First-principles data

Compound & Symmetry & Theory & Remark & ΔE_mix vs. P4/mmm TaMnRh6 and P4/mmm TaMnNi6 [meV per atom] \\
\hline
orthorhombic Rh3Ni3MnTa & Amm2 & r2SCAN+rVV10 & doubtful: it includes the strain energy of another functional's geometry & -9.891 \\